- InGaZnO4 (#10), Zn on the Ga site next to Al replacing Ga, Ga and Zn ordered in rows, charge 0, spin 1/2, about Cs symmetry, nucleus: In with 6 O at 2.15 to 2.23 Å, 4.42 Å from the atom with the most spin, mean of 2 alike: r²SCAN on HSE06 geometries (remark: the sign means little, as η is near 1) CQ(¹¹⁵In) 145 MHz
- the reaction N2* → 2 N* on Ir(111) precovered with 13.6 F per nm², 1.03 nm² cell: harmonic transition-state theory on r²SCAN+rVV10//rev-vdW-DF2 (remark: the same calculation in rev-vdW-DF2 missed its lab check on clean surfaces' barriers; the barrier may be too high, as the path starts above the reactants' lowest state) log₁₀ of the forward rate constant kf (s⁻¹) at 200 °C -30.1, log₁₀ of the forward rate constant kf (s⁻¹) at 300 °C -22.7, log₁₀ of the forward rate constant kf (s⁻¹) at 400 °C -17.5, 300 °C reverse rate constant per site at unit coverages, log10(k/s⁻¹) 2.1, log10 γ (reaction probability per gas-phase collision with the surface, no blocking by the layer, 300 °C) -27.9
- product complex of the gas-phase protolysis Al(CH3CH(CH3)O)(CH3)2 + HCl → Al(CH3)2Cl + CH3CH(CH3)OH, singlet spin state: r²SCAN-D4//ωB97X-D3(BJ) (remark: not checked against measurements) H_rel (298 K, separated reactants as zero) -132.5 kJ/mol
- α-quartz SiO2 (P3221), Ge on Si's site next to N on O's site, charge 0, spin 1/2, about C1 symmetry, nucleus: N with 1 Si at 1.71 Å and 1 Ge at 1.80 Å, part of the defect and with the most spin: HSE06 ¹⁴N A-tensor eigenvalue of smallest magnitude -15.6 MHz, nitrogen-14 hyperfine interaction tensor eigenvalue with the middle absolute value -16.2 MHz, largest-magnitude principal component of the nitrogen-14 hyperfine interaction 106 MHz, core-polarization correction to the ¹⁴N Fermi-contact hyperfine coupling -40.3 MHz